DFT-PBE gives Sr3Ti2ZrO9 (P4/mmm) a calculated energy band gap of 1.78 eV.
DFT (r2SCAN) gives In6WO12 (R-3) (+2% strain applied along the [11-20] axis) a calculated energy band gap of 2.61 eV.
DFT-PBEsol gives Mn3Ni5 (Im-3m) a calculated energy band gap of 0.00 eV.
r2SCANh gives tetragonal hafnium dioxide a calculated energy band gap of 6.11 eV. Measurements on HfO2 (monoclinic, P21/c) find a band gap of 5.8 eV.
HSE06@PBE gives B2NAs (Amm2) a calculated energy band gap of 1.14 eV.
WC predicts that FePd3 (Pmmm) (in the FeCo3 lattice) has a calculated energy band gap of 0.00 eV. In experiments on unstrained FePd3 (Pm-3m), the band gap is 0 eV (a metal, no gap).
HSE06@PBE predicts that a 2D sheet of Sb3InSe2Te4 has a calculated energy band gap of 0.88 eV.
AM05 predicts that Y2ScInN4 (I-4m2) has a calculated energy band gap of 0.77 eV.
PBE0@PBE gives K3TaNb2O9 (Amm2) (+4.5% isotropic strain within the (100) plane) a calculated energy band gap of 5.22 eV.
GW (G0W0 from LDA) predicts that Sr3SiSe (P3m1) (external pressure of 2 GPa) has a calculated energy band gap of 1.13 eV.
DFT (r2SCAN) predicts that willemite-II Si3N4 (I-43d) has a calculated energy band gap of 4.77 eV. Experimentally, Si3N4 (amorphous) has a band gap of 5.0 eV (approximate value).
LAK gives WTcO6 (P4/mmm) a calculated energy band gap of 0.00 eV.
HSE06@PBE gives wurtzite magnesium telluride (P63mc) (-1.5% isotropic strain within the (0001) plane) a calculated energy band gap of 3.15 eV. In experiments on unstrained MgTe (β, wurtzite, P63mc), the band gap is 3.49 eV (direct).
HSE06@PBE predicts that rutile tin(IV) oxide (P42/mnm) has a calculated energy band gap of 2.34 eV. In experiments on it, the band gap is 3.7 eV (rutile, 0 K).
GW (G0W0 from PBE) predicts that ordered Si0.75Ge0.25O2 (C2) has a calculated energy band gap of 8.08 eV.
DFT-PBE gives K2NaCl3 (P-3m1) (+0.75% isotropic strain within the (0001) plane) a calculated energy band gap of 4.95 eV.
DFT (LDA) gives AlInAu2Sb4 (P222) a calculated energy band gap of 0.00 eV.
rSCAN gives cubic tantalum(III) nitride a calculated energy band gap of 0.00 eV. Measurements on TaN (Fm-3m) find a band gap of 0 eV (NaCl type, a metal, no gap).
PBE0 gives spinel Y2CdS4 (Fd-3m) (+3% biaxial strain in the (001) plane) a calculated energy band gap of 2.81 eV.
DFT (LDA) predicts that a 2D sheet of ZrTaSe4 (biaxial in-plane strain ε = +3.2%) has a calculated energy band gap of 0.00 eV.
HSEsol predicts that Ga3NPAs (P3m1) (in the Al3NPAs lattice) has a calculated energy band gap of 0.00 eV.
DFT (LDA) gives CoIrNiSi6 (P3m1) a calculated energy band gap of 0.00 eV.
AM05 predicts that LiBiTeO6 (Imma) has a calculated energy band gap of 0.37 eV.
DFT-PBEsol gives ordered Cd0.5Zn0.5Te (P3m1) a calculated energy band gap of 0.71 eV.